Relaxed structures from a DFT study of the reaction CH3CH2I* → CH3CHI* + H* on Ir(111) precovered with 2.9 PF3 per nm²

They can include metastable forms and reference structures, such as a clean host or a free molecule. Learned potentials proposed many of the starting structures, and made any amorphous part.

A slab (F9Ir96P3), relaxed in rev-vdW-DF2 with the first 64 atoms held:
108
Lattice="10.9144 0 0 -5.4572 9.4522 0 0 0 30" pbc="T T F"
Ir 1.364 0.788 6
Ir 4.093 0.788 6
Ir 6.822 0.788 6
Ir 9.55 0.788 6
Ir 0 3.151 6
Ir 2.729 3.151 6
Ir 5.457 3.151 6
Ir 8.186 3.151 6
Ir -1.364 5.514 6
Ir 1.364 5.514 6
Ir 4.093 5.514 6
Ir 6.822 5.514 6
Ir -2.729 7.877 6
Ir 0 7.877 6
Ir 2.729 7.877 6
Ir 5.457 7.877 6
Ir 0 0 8.228
Ir 2.729 0 8.228
Ir 5.457 0 8.228
Ir 8.186 0 8.228
Ir -1.364 2.363 8.228
Ir 1.364 2.363 8.228
Ir 4.093 2.363 8.228
Ir 6.822 2.363 8.228
Ir -2.729 4.726 8.228
Ir 0 4.726 8.228
Ir 2.729 4.726 8.228
Ir 5.457 4.726 8.228
Ir -4.093 7.089 8.228
Ir -1.364 7.089 8.228
Ir 1.364 7.089 8.228
Ir 4.093 7.089 8.228
Ir 0 1.575 10.456
Ir 2.729 1.575 10.456
Ir 5.457 1.575 10.456
Ir 8.186 1.575 10.456
Ir -1.364 3.938 10.456
Ir 1.364 3.938 10.456
Ir 4.093 3.938 10.456
Ir 6.822 3.938 10.456
Ir -2.729 6.301 10.456
Ir 0 6.301 10.456
Ir 2.729 6.301 10.456
Ir 5.457 6.301 10.456
Ir -4.093 8.665 10.456
Ir -1.364 8.665 10.456
Ir 1.364 8.665 10.456
Ir 4.093 8.665 10.456
Ir 1.364 0.788 12.684
Ir 4.093 0.788 12.684
Ir 6.822 0.788 12.684
Ir 9.55 0.788 12.684
Ir 0 3.151 12.684
Ir 2.729 3.151 12.684
Ir 5.457 3.151 12.684
Ir 8.186 3.151 12.684
Ir -1.364 5.514 12.684
Ir 1.364 5.514 12.684
Ir 4.093 5.514 12.684
Ir 6.822 5.514 12.684
Ir -2.729 7.877 12.684
Ir 0 7.877 12.684
Ir 2.729 7.877 12.684
Ir 5.457 7.877 12.684
Ir 1.368 2.349 14.896
Ir 4.107 2.356 14.888
Ir 6.826 2.368 14.916
Ir 9.548 2.356 14.887
Ir -0.005 4.729 14.899
Ir 2.742 4.73 14.896
Ir 5.472 4.723 14.912
Ir 8.179 4.72 14.912
Ir -4.087 7.086 14.887
Ir -1.362 7.098 14.913
Ir 1.369 7.095 14.887
Ir 4.101 7.101 14.914
Ir -2.718 9.44 14.912
Ir -0.002 9.446 14.916
Ir 2.738 9.447 14.916
Ir 5.452 9.44 14.914
Ir 0.014 1.591 17.074
Ir 2.73 1.591 17.068
Ir 5.454 1.575 17.068
Ir 8.207 1.573 17.068
Ir -1.324 3.93 17.069
Ir 1.38 3.929 17.075
Ir 4.082 3.928 17.073
Ir -2.726 6.297 17.071
Ir 0.027 6.273 17.073
Ir 2.723 6.28 17.069
Ir 5.475 6.297 17.069
Ir 1.382 8.648 17.068
Ir -4.074 8.651 17.069
Ir 6.834 3.93 17.303
Ir -1.349 8.655 17.304
Ir 4.109 8.657 17.304
P 6.834 3.928 19.458
P -1.343 8.652 19.458
P 4.11 8.659 19.458
F 3.402 0.365 20.232
F 8.891 0.399 20.227
F 6.2 2.71 20.223
F 8.201 3.987 20.227
F 6.096 5.083 20.227
F -1.994 7.444 20.224
F 3.419 7.477 20.228
F 0.031 8.686 20.222
F 5.483 8.651 20.224
